| Compound | Symmetry | Method | per-axis RMS thermal displacement of Sr atoms at 298 K from HSE06 [Å] | Strontium phonon band centre (HSE06 hybrid functional) [cm^-1] |
|---|---|---|---|---|
| orthorhombic SrCd$_3$O$_4$ (strontium cadmium oxide) | #65 | harmonic phonons in HSE06 (as a correction to r²SCAN's) | 0.074 | 164 |